Simulation summary

Compound, Symmetry, Functional, Remark, Result
AgLi2PS4, I-42m, hybrid DFT (HSE06), without LO-TO splitting, top zone-centre optical mode 545 cm⁻¹
Hf2Ir, No. 123, DFT (PBEsol), -, volume 18.4 Å³/atom
ZrWTi2, Fm-3m, DFT (LDA), -, formation energy 0.09 eV atom⁻¹
V5Ru, No. 65, HSE03+SOC, -, mean density of states in a window of roughly ±0.2 eV centred on E_F 0.755 states/eV per atom